Calculated properties

We ran r²SCAN on Fe2In (P-3m1) and found that its cell volume per atom is 14.7 Å^3/atom.
We ran LDA on ScLaSe3 (No. 11) and found that its cell volume per atom is 25.5 Å^3/atom.